Calculated properties

Within PET-OMAD-S (machine-learned potential), W2C in P-31m (biaxial ε∥ = +3%, (0001) plane) is found to have an atomic volume of 13 A^3/atom.
Within GGA-PBEsol, In8SeS4Te3 in Cmm2 is found to have a ΔEf of -0.3 eV/atom.
Within GGA-PBEsol, SnGeBi2Te5 in Cm (uniaxial strain ε = +2.4% along [100]) is found to have an energy relative to the unstrained structure of 2.849 meV atom⁻¹ and a stress along the uniaxial loading direction (positive for tension) of 1.183 GPa.
Within MACE-MPA-0 (machine-learned potential), IrCo2 in P3m1 (+1% uniaxial strain along [1-100]) is found to have an atomic volume of 12 A^3/atom.
V2PtP2Br2 in C2/m was studied in GGA-PBE, where its d_min(V–first shell) equals 2.303 Å and its first-shell V bond distance (max.) equals 2.374 Å.
Within GGA-PBEsol, HgSnPb2Te4 in P4/mmm (biaxial ε∥ = +1.5%, (110) plane) is found to have an atomic volume of 32 A^3/atom.
HgCd3S3Se in P3m1 was studied in SevenNet-0 (machine-learned potential), where its lowest ω_opt(Γ) (< 0 if imaginary) equals 24.90 1/cm.
Within HSEsol+SOC, Mg2TeSe in P-6m2 is found to have a calculated minimum vertical band gap of 1.718 eV.
Within DFT-LDA, NbTaO5 in P2/m (biaxial ε∥ = -0.5%, (100) plane) is found to have a calculated band gap of 1.7 eV.
Ta2SrBaO6 in Fm-3m was studied in SevenNet-0 (machine-learned potential), where its polycrystalline shear modulus in the Voigt-Reuss-Hill approximation equals 75.21 GPa, its aggregate Young's modulus Y (VRH) equals 196.7 GPa, its isotropic Poisson ratio (VRH) equals 0.308, its polycrystalline P-wave velocity equals 5.745 km/s, its polycrystalline shear wave velocity equals 3.028 km/s and its elastic Debye temperature θD equals 420.0 K.
Within GGA-PBEsol, In3BP4 in Pmmm is found to have a ΔEf of 0.4 eV/atom.
Within MACE-MPA-0 (machine-learned potential), Sn2CdZnO6 in R3 is found to have a polycrystalline shear modulus in the Voigt-Reuss-Hill approximation of 35.56 GPa, an aggregate Young's modulus Y (VRH) of 97.70 GPa, a C11 of 248.1 GPa, a C12 of 124.5 GPa, a C13 of 74.89 GPa and a C33 of 162.1 GPa.